[optB86b-vdW on r²SCAN geometries] MoSi2 in I4/mmm, Pt migration by the vacancy mechanism, on Si's site, paired with a vacancy of Si, rich limits set by the pure elements or spontaneous vacancies, ignoring other compounds (remark: the same calculation in r2SCAN missed its lab check; may not be converged with the cell's size; an upper bound; diffusion in real samples may be far faster): activation energy of diffusion with equilibrium vacancies (Mo-rich) = 2.15 eV, activation energy of diffusion with equilibrium vacancies (Si-rich) = 2.84 eV
[DFT-r2SCAN] polar Pca2₁ phase of ZrO2 with 6.25 cat.% Ga and F on 3.12% of anion sites, stress-free, one quasi-random Zr30Ga2O62F2 cell, uniform polarization reversal through the tetragonal structure (remark: not checked against measurements): switching barrier = 34.6 meV per formula unit, energy of the reversed state relative to the start, with the dopants left in place = 24.2 meV per formula unit, spontaneous polarization (half the charge switched along c) = 42.4 μC/cm²
[B3LYP-D4/C-PCM with 12 explicit outer waters] aqueous-phase [In(C4H4O5)(H2O)3]+, octahedral, singlet, ligand bound by 1 alcohol OH and 2 carboxyl O, protonated at coordinated alcohol O; ligand, in any protonation state: L-malate: mean bond length from In to the ligand's carboxyl O = 2.179 Å, mean bond length from In to the ligand's alcohol OH = 2.234 Å, mean bond length from In to water = 2.168 Å, number of hydrogen bonds donated to the outer waters = 6, number of hydrogen bonds accepted from the outer waters = 3
[DFT-r2SCAN] amorphous SiO2 between Mo(110) electrodes with 1.8 more O per nm², Mo atom (bonded to 2 O at 2.10 to 2.48 Å and 7 Mo at 2.67 to 3.19 Å; in the electrode's outer plane) in a stack (remark: one small model of the interface; the stack has a lower, rebuilt form): Bader charge of Mo (ground state) = 0.45 e
[r²SCAN+rVV10] atomic F adsorbed on Si(111), with one CH3 on each top Si atom, coverage 0.87 per nm² (remark: a bond of the surface opens): net Bader charge on the adsorbate = -0.90 e, vacuum level shift on adsorption = 0.16 eV, magnitude of the adsorbate's Hirshfeld spin moment = 0.01 μB
[rev-vdW-DF2] the reaction cyclo[CH2CH2CH2CHCHCH]* → chd* + H* on Co(0001), chd: 1,3-cyclohexadiene (remark: not checked against measurements): reaction energy (each species adsorbed separately) = -0.15 eV
[ωB97X-D3(BJ)] gaseous CF3Br⁻, doublet, anion of: bromotrifluoromethane: C-F distance (center to ligand) = 1.353 Å, C-Br distance = 2.691 Å, Br-C-F angle = 112 degrees, F-C-F angle = 107 degrees
[ωB97M-V//r²SCAN+rVV10] amorphous SiO2 with a surface OH concentration of 4.1 per nm², reaction O-H* + O-Zr(NEtMe)3* → (O)2Zr(NEtMe)2* + HNEtMe (later ligand exchange; following O-H* + Zr(NEtMe)4 → O-Zr(NEtMe)3* + HNEtMe; the grafted Zr is bonded to one O of the surface), 1.45 nm² cell (remark: r2SCAN+rVV10 missed its lab check on barriers; may be largely strain; one patch of a glass that a learned potential made): activation barrier = 0.29 eV, reverse barrier (from the adsorbed products) = 1.14 eV, overall barrier (largest rise from any state to a later one, desorption included) = 0.78 eV
[ωB97M-V/C-PCM//B3LYP-D4] OH⁻ pathway for Si–O cleavage of the SiO_xN_y model cluster Si(OSiH3)2(NH2)-OSiH3 in water, 3 further explicit waters, etchant at 1 mol/L, associative path (remark: this method missed its lab check; the change with temperature is unreliable): log10 of the Eyring rate per bond in s⁻¹ (80 °C, 1 mol/L of etchant) = 4.3
[r²SCAN+rVV10] C2H6* on m-HfO2(001) fluorinated with 7.6 bridging F per nm², coverage 0.95 per nm², intact (remark: one of several forms of this termination; the surface is metastable, as it has a lower form): deformation energy of the surface = 0.05 eV, deformation energy of the adsorbate = 0.03 eV, interaction energy of the deformed adsorbate and surface = -0.48 eV, nonlocal dispersion term of the adsorption energy = -0.22 eV
[r²SCAN+rVV10] bare rutile SnO2(110), etch step HF(g) → F (on 1 Sn) + H (on 1 O) (HF splitting its H-F bond, starting over Sn and O), 1.29 nm² cell (remark: not checked against measurements; no saddle was found; sensitive to the slab's thickness): activation barrier (from the start of the path) = 0.00 eV
[optB88-vdW//rev-vdW-DF2] surface reaction H2O(ads) + O(ads) → 2 OH(ads) on Si-terminated NiSi2(111) (remark: the same calculation in rev-vdW-DF2 missed its lab check): activation barrier from the separately adsorbed reactants = 0.01 eV
[rev-vdW-DF2] ring-C6 adsorbed on Si-terminated C54-TiSi2(111), ring-C6: a ring of bare carbon atoms (remark: the surface itself rearranges): net Bader charge on the adsorbate = -4.55 e, work function change on adsorption (one adsorbate per 1.36 nm²) = 0.12 eV, highest harmonic wavenumber of the adsorbate = 1290 cm-1
[DFT-r2SCAN] YPd2Si2 in #139, r2SCAN structure: mean Fermi velocity = 7.10 ×10⁵ m/s
[HSE06 (partly with r²SCAN force constants) + T-matrix and Boltzmann transport] zinc-blende AlAs in F-43m, W on Al's site, charge +1, 2 unpaired electrons, no free-carrier scattering, 1e20 defects/cm³ (remark: the same calculation in r2SCAN missed its lab check on dopants that give free carriers; the defect's scattering is probably a little low; leaves out scattering by the defect's spin or reorientation): reduction of the lattice thermal conductivity at 300 K = 70 %, added thermal resistivity at 300 K = 23 m K/kW
[B2GP-PLYP-D3(BJ)//ωB97X-D3(BJ)] reaction Sr(OH)(g) + e⁻ → Sr⁺(g) + OH⁻(g) + e⁻ (remark: not checked against measurements): thermochemical threshold energy at 0 K = 7.96 eV
[rev-vdW-DF2] Ir(111), with a quarter layer of O in fcc hollows (2×2), band of the antisymmetric Ir-O stretch of O bonded to three Ir (8 modes per cell), 1.0 nm² cell: mean length of the stretching bonds = 2.052 Å
[HSE06-D3(BJ)//r²SCAN+rVV10] OH-terminated amorphous Al2O3 (7.2 OH nm⁻²), bis(cyclopentadienyl)dimethylhafnium adsorbed, 1.11 nm² cell (remark: not checked against measurements; includes a surface proton's move; one patch of a glass that a learned potential made; the slab has a lower form): molecular adsorption energy (negative if bound) = -1.11 eV
[transition-state theory on rev-vdW-DF2//r²SCAN+rVV10] clean TiN(100), reaction [C2H5O]* + Ru(EtCp)2 → EtCp* + [C2H5O]Ru(EtCp) (Ru(EtCp)2 = bis(ethylcyclopentadienyl)ruthenium) at a full inhibitor layer of ethanol (bound by EtOH → C2H5O* + ½ H2; 6.7 per nm²), 1.78 nm² cell, gas at 10 Pa (remark: not checked against measurements; from a constrained structure, not a true saddle; with estimated vibrations): log10 of the rate constant of the reaction from the adsorbed state in s⁻¹ (250 °C) = -71.3
[r²SCAN+rVV10] w-AlN:B with B at 8.33% of cation sites, (0001) film at +3% biaxial strain, one quasi-random Al44B4N48 cell, single domain: clamped-ion piezoelectric constant e33 = -0.29 C/m², internal-strain part of the piezoelectric constant e33 = 2.43 C/m², clamped-ion elastic constant C33 = 438 GPa
[rev-vdW-DF2] single Cu adatom on monolayer MoS2 (remark: the same calculation in r2SCAN+rVV10 missed its lab check on barriers): hopping diffusion barrier in the easiest direction = 0.222 eV
[PBE0-D3(BJ)] gas-phase reaction ZnCp2 + H2O → ZnCp(OH) + CpH: magnitude of the transition state's imaginary frequency = 830 cm-1, O-H distance in the transition state (breaking bond) = 1.390 Å, Zn-C distance in the transition state (breaking bond) = 3.057 Å, C-H distance in the transition state (forming bond) = 1.288 Å, Zn-O distance in the transition state (forming bond) = 1.898 Å
[detailed balance with unit sticking on optB88-vdW//rev-vdW-DF2] CH3CH(CH3)OH on the (111) surface of nickel (remark: the same calculation in rev-vdW-DF2 missed its lab check on binding energies): log10 of the desorption rate constant in s⁻¹ (200 °C) = 8.6, log10 of the desorption rate constant in s⁻¹ (300 °C) = 9.9, log10 of the desorption rate constant in s⁻¹ (400 °C) = 10.8
[r²SCAN+rVV10] Si0.5Ge0.5(100)-(2×1), each dimer atom carrying one H, after 0.8 HF per nm² have adsorbed, 1.23 nm² cell (remark: a rebuilt layer, which a real surface needn't reach; one random arrangement of the alloy): mean Bader charge before the modification (surface Si bonded to 1 F of the added atoms) = 0.76 e, mean Bader charge after the modification (surface Si bonded to 1 F of the added atoms) = 1.49 e, mean length of the intact back bonds to Si before the modification (surface Si bonded to 1 F of the added atoms) = 2.356 Å, mean length of the intact back bonds to Si after the modification (surface Si bonded to 1 F of the added atoms) = 2.351 Å
[DFT-r2SCAN] one Ir interstitial in FSG (SiOF) with 7% F, charge -1, mean over cells' lowest sites (remark: this method missed its lab check; the glass is a bond-switching model): distance from Ir to its nearest atom = 1.97 Å
[transition-state theory on rev-vdW-DF2//r²SCAN+rVV10] Mo(110) with a (2×1) overlayer of 0.5 ML O in threefold hollow sites, aniline adsorbed, 1.12 nm² cell (remark: not checked against measurements): Arrhenius activation energy of molecular desorption (250 °C) = 1.09 eV, log10 of the rate constant of molecular desorption in s⁻¹ (150 °C) = 4.9, log10 of the rate constant of molecular desorption in s⁻¹ (250 °C) = 7.4, log10 of the rate constant of molecular desorption in s⁻¹ (350 °C) = 9.1, log10 of the rate constant of molecular desorption in s⁻¹ (450 °C) = 10.2
[PBE0-D3(BJ)//ωB97X-D3(BJ)] gaseous SiBrI2, name: bromodiiodosilyl radical (remark: not checked against measurements): vertical ionization energy = 8.22 eV, vertical electron affinity = 2.21 eV, adiabatic electron affinity = 3.08 eV, anion vertical detachment energy = 3.60 eV
[RPBE//rev-vdW-DF2] dissociation of adsorbed CHNH into HCN* and H* on Si-terminated NbSi2(10-12) (remark: the surface itself rearranges): activation barrier from the adsorbed reactant = 1.07 eV
[r²SCAN + Boltzmann transport with a constant mean free path] Ir6Sn5B2 in #189, r2SCAN structure (remark: this method missed its lab check; the bands' parts of the mean Hall coefficient nearly cancel, so unequal scattering could change even its sign): apparent carrier density from the size of the mean Hall coefficient at 295 K = 3.99 ×10²² cm⁻³, Hall mobility at 295 K per nm of mean free path = 0.544 cm²/(V s)
[rev-vdW-DF2//r²SCAN+rVV10] atomic Cl adsorbed on bare anatase TiO2(001), coverage 0.78 per nm² (remark: not checked against measurements; the real surface's reconstruction is left out; a bond of the surface opens): adsorption energy (negative if bound) = -1.50 eV, adsorption energy (against half a free Cl2 molecule) = -0.08 eV
[r²SCAN+rVV10] HF/hydroxylated In2O3(111) (bixbyite, 4.5 HF per nm² adsorbed on a surface with 3.4 bridging OH per nm²), 1.78 nm² cell (remark: a rebuilt layer, which a real surface needn't reach): mean Bader charge (added F bonded to 1 In) = -0.78 e, mean F-In bond length (added F bonded to 1 In) = 2.079 Å
[HISS + one-dimensional multiphonon theory with HSE06 coupling] indium gallium zinc oxide (InGaZnO4) in #10, Se substituting for O, with its cations ordered, on the O site with 2 Ga + 2 Zn neighbours at a mean 2.03 Å, net spin 0 μB at charge +2 and 1 μB at charge +1 (remark: one charge is never the lowest (negative U); one vibration describes it poorly; from an extrapolated curve; other routes probably dominate; such values missed their lab check badly, and real capture can be far faster): direct multiphonon capture cross-section at 300 K (electron capture at charge +2) = 1.3e-15 cm²